DFT results

Si(100)-2×1 with the dangling bond of every dimer atom saturated by one F, etch step F2(g) → F (on a further Si) + F (on the site's neighbour Si and a further Si), with the surface's Si-Si parted (the first reaction of F2 near the C-Si back bond of (*Si)2CF2; once the site has reacted with 1 F2; C in place of the reacting Si atom), supercell cross-section 1.18 nm²
functional: r²SCAN+rVV10
remark: its k-points omit Γ, so the gap may be too wide
slab HOMO energy vs. vacuum before the reaction step: -6.80 eV
E_LUMO (slab, before reaction, vs. vacuum): -5.35 eV

MFM capacitor at V = 0 (film: Pca21 Hf0.5Zr0.5O2 (001), both electrodes: W (110)), 8 cation planes thick, ordered alloy, bcc W strained to fit the film, abrupt single-domain model, polarization counted from cubic fluorite, with 1/2 O removed and 1/2 N added for each outermost cation at its top interface, polarized away from the top interface
functional: r²SCAN+rVV10
remark: the same calculation in HSE06 missed its lab check
Schottky barrier for electrons Φ_Bn (P away from the contact): 1.67 eV
n-type SBH (polarization into the interface): 1.91 eV
Φ_p (P pointing away from the interface): 2.95 eV
p-type SBH (polarization into the interface): 2.71 eV

B/P co-doped amorphous silica (3 B and 2 P per 14 Si, Si28B6P4O75 supercell), reaction B-O + NH3 → B-NH2 + H-O of one molecule with one B-O bond, at one 1.36 Å bond picked for a low product, with the attacked B bonded to 3 O, and the leaving O to 1 B and 1 Si at an angle of 149° to the bond, with the molecule beside it, before it reacts
functional: r²SCAN+rVV10
remark: the glass is a bond-switching model
QTAIM charge of the attacked B center: 2.43 e
Bader charge q(O) of the leaving atom: -1.63 e
atoms-in-molecules (AIM) net charge of the molecule's nitrogen: -1.37 e
net Bader charge on the transferring H: 0.47 e

titanium-doped HfO2, monoclinic P21/c polymorph, 6.25% cation-site doping, epitaxially strained to the (111) plane of the polar phase at 0% biaxial strain, in its own lowest-energy orientation, single Hf30Ti2O64 SQS
functional: r²SCAN+rVV10
remark: the monoclinic phase is strongly distorted
Q_Bader(Ti), mean: 2.36 e
Q_Bader(Hf), mean: 2.73 e
Q_Bader(O), mean: -1.35 e

amorphous SiO2 with 4.1 OH per 100 Å² of surface, reaction [C2H3O2]* + Mo(CO)6 → [C2H3O2]Mo(CO)5* + CO at a full inhibitor layer of acetic acid (bound by AcOH + OH* → C2H3O2* + H2O; 3.4 per nm²), lateral cell area 1.45 nm², under 10 Pa of gas
functional: transition-state theory on HSE06-D3(BJ)//r²SCAN+rVV10
remark: not checked against measurements; from a constrained structure, not a true saddle; one patch of a glass that a learned potential made; the slab has a lower form; with estimated vibrations
common logarithm of the net per-site reaction rate in s⁻¹ at 150 °C, competition from other reactions ignored: -10.0
common logarithm of the net per-site reaction rate in s⁻¹ at 250 °C, competition from other reactions ignored: -8.1
common logarithm of the net per-site reaction rate in s⁻¹ at 350 °C, competition from other reactions ignored: -6.8

(Li, P)-codoped w-GaN with Li on 8.33% and P on 8.33% of cation sites, cell and ions relaxed to zero stress, single Ga40Li4P4N48 SQS cell
functional: LDA
remark: not checked against measurements
static dielectric constant perpendicular to c at fixed strain: 11.12
static dielectric constant along c at fixed strain: 12.96

wurtzite GaN with 12.5% B on the cation sublattice, cell and ions relaxed to zero stress, single Ga42B6N48 SQS cell
functional: HSE
remark: not checked against measurements
v_L along c at constant D: 8.35 km/s

bixbyite indium sesquioxide, v_In center, charge +1, spin 1, on the In site with 6 O at a mean 2.19 Å, about C1 symmetry, nucleus: In with 6 O at 2.13 to 2.20 Å, 2.17 Å from the atom with the most spin
functional: PBEsol on HSE06 geometries
remark: a lower, rearranged state exists; the state is in doubt
¹¹⁵In nuclear quadrupole coupling constant: -114 MHz
Voronoi spin population of the atom: -0.002 electrons

zincblende Si0.5Ge0.5 in F-43m, Y_Si center, an ordered alloy, charge +1, atom: Y with 4 Ge at 2.70 to 2.86 Å and 4 Si at 3.41 to 3.42 Å, part of the defect
functional: HSE06 ΔSCF on r²SCAN geometries
remark: such values missed their lab check, which had only other elements; one k-point can split like atoms by about 0.3 eV
Y 3d binding energy minus that of yttrium substituting for silicon in charge state -1: 0.37 eV

4H-SiC with SiO2 films on its polar faces, Si atom (bonded to 1 H at 1.48 Å and 3 C at 1.84 to 1.88 Å; bonded to the added H; 0.9 Å into the 4H-SiC from the interface at the Si face (0001) of 4H-SiC) at interstitial H (charge +1; 0.6 Å into the amorphous SiO2 from the interface at the Si face (0001) of 4H-SiC) in a stack
functional: PBEsol ΔSCF on HSE06 geometries
remark: atoms' shifts narrowly missed their lab check; one small model of the interface; the frozen core made Si's shifts 12% too large in test molecules
Si 2p XPS peak shift toward higher binding energy relative to the mean line inside defect-free 4H-SiC: 0.37 eV
Si 2p core-level shift in the initial-state approximation, relative to the average for atoms inside the 4H-SiC in the absence of the defect: 0.17 eV
screening contribution to the Si 2p binding-energy shift, referenced to the average peak position inside the 4H-SiC without the defect: 0.20 eV

gaseous cyclo[C(CH3)CH2CH2CH2CH2CH]
functional: PBE0-D3(BJ)
shortest C-H bond length: 1.090 Å
maximum carbon–hydrogen bond distance: 1.10 Å
nearest-neighbor C-C distance: 1.330 Å
longest bonded C-C distance: 1.52 Å

dissociation of SbF2Cl into SbF2 and Cl in the gas phase
functional: PBE0-D3(BJ)//ωB97X-D3(BJ)
remark: not checked against measurements
bond dissociation energy D_0: 3.61 eV